[r2SCAN+D4] Pt2TeBr2 (I-4m2): total magnetic moment per atom = 0.00 Bohr magnetons per atom
[r²SCAN] sodalite (Na4Al3Si3O12Cl): total magnetic moment per atom = 0.00 Bohr magnetons per atom
[r²SCAN] V8H3 (I-4m2): total magnetic moment per atom = 0.00 Bohr magnetons per atom
[r²SCAN] MgPt2Zn (I4/mmm): total magnetic moment per atom = 0.00 Bohr magnetons per atom
[r²SCAN] PdCu4Al2 (C2/m): total magnetic moment per atom = 0.00 Bohr magnetons per atom
[r2SCAN+rVV10] CdZnAs4 (F222): total magnetic moment per atom = 0.00 Bohr magnetons per atom
[r2SCAN+rVV10] ZrNBr (Pmmn): total magnetic moment per atom = 0.00 Bohr magnetons per atom
[HSE06] BaCu3InS4 (Ama2): total magnetic moment per atom = 0.00 Bohr magnetons per atom
[r2SCAN+rVV10] galenobismutite (PbBi2S4): total magnetic moment per atom = 0.00 Bohr magnetons per atom
[r²SCAN] CuZn4Al (P3m1): total magnetic moment per atom = 0.00 Bohr magnetons per atom
[r2SCAN+rVV10] ZrBe2 (P6/mmm): total magnetic moment per atom = 0.00 Bohr magnetons per atom
[HSE06+D3] K5(NO2)(OH)4 (P1): total magnetic moment per atom = 0.00 Bohr magnetons per atom
[r²SCAN] calcium pernitride (Immm): total magnetic moment per atom = 0.00 Bohr magnetons per atom
[r²SCAN] Cs2HfBrCl5 (Cm): total magnetic moment per atom = 0.00 Bohr magnetons per atom
[r²SCAN] RaHf4S8 (R3m): total magnetic moment per atom = 0.00 Bohr magnetons per atom
[r²SCAN] CaZnAsH (P4/nmm): total magnetic moment per atom = 0.00 Bohr magnetons per atom
[r²SCAN] Mg3ZnO4 (I4/mmm): total magnetic moment per atom = 0.00 Bohr magnetons per atom
[r2SCAN+rVV10] LiScMg2Si2 (P-4m2): total magnetic moment per atom = 0.00 Bohr magnetons per atom
[r²SCAN] Pb5Sn(CO3)6 (Cm): total magnetic moment per atom = 0.00 Bohr magnetons per atom
[r²SCAN] IrAsTe (Pmn21): total magnetic moment per atom = 0.00 Bohr magnetons per atom
[LDA] NaYGe2N4 (I-4): total magnetic moment per atom = 0.00 Bohr magnetons per atom
[r2SCAN+rVV10] CaAu4Zn2 (I4/mmm): total magnetic moment per atom = 0.00 Bohr magnetons per atom
[HSE06] Cs2CrSnCl6 (I4/mmm): total magnetic moment per atom = 0.40 Bohr magnetons per atom
[r2SCAN+rVV10] KZr3AsS4 (Pmma): total magnetic moment per atom = 0.00 Bohr magnetons per atom
[r²SCAN] Ag3Pb2Mg2F11 (P-1): total magnetic moment per atom = 0.00 Bohr magnetons per atom
[PBE] LaPd2B2C (I4/mmm): total magnetic moment per atom = 0.00 Bohr magnetons per atom
[r2SCAN+rVV10] SnSbSe2Cl (R3m): total magnetic moment per atom = 0.00 Bohr magnetons per atom
[r²SCAN] Ti3Co5Ni15P6 (R3m) (remark: the magnetic order is undecided): total magnetic moment per atom = 0.00 Bohr magnetons per atom
[r2SCAN+rVV10] RbInSiS4 (I222): total magnetic moment per atom = 0.00 Bohr magnetons per atom
[r2SCAN+rVV10] CuS2 (R-3m): total magnetic moment per atom = 0.00 Bohr magnetons per atom
[PBE] La2BC2 (I4/mmm): total magnetic moment per atom = 0.00 Bohr magnetons per atom
[r2SCAN+rVV10] Ga3SbSe2Br2 (Imm2): total magnetic moment per atom = 0.00 Bohr magnetons per atom